{"compound": "Pu2Br3F2", "space_group": "C2/m", "method": "r²SCAN+U", "formation energy [eV atom⁻¹]": -2.79}